First-principles data

[LDA] Li2Fe2PAs (Cmm2), under +1% of biaxial strain in the (110) plane: electronic density of states near the Fermi level (within about 0.4 eV) = 0.537 states/eV per atom
[LAK] PtPd₂NiGe₄ (Pm): electronic density of states near the Fermi level (within about 0.4 eV) = 0.266 states/eV per atom
[PBE] Fe₂CoPt (Pmm2): electronic density of states near the Fermi level (within about 0.4 eV) = 0.728 states/eV per atom, spin polarization near EF = -52.22 %, largest local spin magnetic moment μ_spin = 2.872 μB
[PET-OMat-S (machine-learned potential)] LaPd₂Pt₃ (Cmmm): volume = 18.9 Å^3/atom
[PBEsol] WGeSi (C2/m): volume = 14.2 Å^3/atom
[PBEsol] Mg2TaMoO6 (R3), neutral Mg-on-Ta antisite, 40-atom cell, from the pure elements (remark: not the ground state; doubtful): energy of formation = -0.23 eV
[PBE] Ni₃Zn₂Ga (P4/mmm), (110) face, film 5.9 angstroms in thickness: average nearest-neighbor distance ⟨dNN⟩ = 2.451 Å, slab thickness between the outermost nuclei = 4.547 Å, smallest interatomic separation = 2.373 Å
[HSE06@PBE] BiSbSeTe₂ (C2/m), sheet, 2 monolayers: computed minimum direct band gap = 0.723 eV
[PBE] tetragonal SiS₂ (I4̄2d), (110) face, film 12.0 angstroms in thickness: specific surface energy = 0.56 J/m2
[PBEsol] Li, (110) film, around 10 angstroms thick, outermost lithium swapped out for lead: electronic density of states near the Fermi level (within about 0.2 eV) = 0.471 states/eV per atom
[PBE+D3(BJ)] GaSb, (110) face, film 11.0 angstroms in thickness (remark: doubtful: it includes the strain energy of another functional's geometry): specific surface energy = 0.67 J/m2
[PBE+D3(BJ)] WZ AlAs, (101̄0) face, film 6.9 angstroms in thickness (remark: doubtful: it includes the strain energy of another functional's geometry): specific surface energy = 0.88 J/m2
[MACE-MPA-0 (machine-learned potential)] TiFeO3 (R32): isotropic shear modulus μ (Hill approximation) = 29.03 GPa, VRH Young's modulus = 82.25 GPa, single-crystal elastic constant C11 = 207.8 GPa, single-crystal elastic constant C12 = 146.2 GPa, single-crystal elastic constant C13 = 134.5 GPa, single-crystal elastic constant C33 = 238.2 GPa
[r2SCAN+D3(BJ)] Al₂O₃ (R3̄), Ge_Al (site 1 of 3), x_Ge = 25%: net μ_spin per cell = 0.991 μB, largest local spin magnetic moment μ_spin = 0.291 μB
[PBEsol] GeTe (Cm), V_Te⁰, -1.6% biaxial strain in the (101̄0) plane, 32-atom supercell: average displacement of first-nearest-neighbor atoms away from the defect site = -0.142 Å, largest displacement of a host atom = 0.630 Å
[PET-OMat-S (machine-learned potential)] NbWMo (Cmcm): volume = 16.7 Å^3/atom
[LDA] Na₂CdSnTe₄ (I4̄2m), (100) face, film 4.1 angstroms in thickness (remark: doubtful: it includes the strain energy of another functional's geometry): specific surface energy = 0.31 J/m2
[r2SCAN] BaHfAl4 (F-43m), Ta substituting for Hf, 1 in 4 (remark: doubtful: it includes the strain energy of another functional's geometry): substitutional energy = 1.41 eV
[PBEsol] Ta₂WTiSi₄ (Pmm2): electronic density of states near the Fermi level (within about 0.4 eV) = 0.473 states/eV per atom
[optB88-vdW] TiCrO₄ (Cmmm), (100) face, film 6.4 angstroms in thickness: magnetic moment = 0.33 μB/atom
[LDA] Ti, (10-10) film, with a thickness of about 13 Å: electronic density of states near the Fermi level (within about 0.2 eV) = 1.277 states/eV per atom
[HSE06@PBE] hexagonal La₂O₃ (P3̄m1), (112̄0) face, film 9.8 angstroms in thickness: computed minimum direct band gap = 4.055 eV; vs measured: La2O3 (C-form, Ia-3): optical gap 5.6 eV (film, onset of strong absorption, UV absorption edge)
[LDA] WCu (P4/mmm), Cu_W⁰, -3% biaxial strain in the (001) plane, 32-atom supercell: electronic density of states near the Fermi level (within about 0.4 eV) = 0.602 states/eV per atom
[PBE] LiAlS₂ (R3m), (112̄0) face, film 9.5 angstroms in thickness: electron affinity (EA) = 3.80 eV